First-principles data

* orthorhombic Rh5CuAl6 [Immm, no. 71], (001) facet, 6.4 Å film: DFT-r2SCAN vacuum work function 4.84 eV
* Ag2In [Pnma], (010) surface, 8.4 Å film: rev-vdW-DF2 vacuum work function 4.38 eV
* monoclinic In3Ga2Sn2 [C2/m, no. 12], (110) facet, 9.1 Å film: DFT-HSE06 (remark: doubtful) vacuum work function 3.90 eV
* tetragonal BaIrSnGe [P4/nmm, no. 129], (100) facet, 6.3 Å film: DFT-HSE06 vacuum work function 2.80 eV